amorphous InGaZnO4 (cooled at 3 K/ps), In atom (neighbours O at 2.07, 2.08, 2.15, 2.19 and 2.30 Å; nearest metal Ga at 3.04 Å; 4.04 Å from the defect) at an O vacancy (charge +1; the missing O was bonded to 1 In, 1 Ga and 1 Zn; nearest metals Ga at 1.9 Å, In at 2.1 Å, Zn at 2.2 Å, Ga at 3.6 Å and Ga at 3.7 Å) by HSE06 on r²SCAN geometries (remark: a learned potential made the glass; this form is never the stable one in HSE06) → local s spin magnetization inside the PAW sphere 0.002 electrons, atomic p spin population (PAW sphere) 0.000 electrons, on-site d spin population (PAW sphere) 0.000 electrons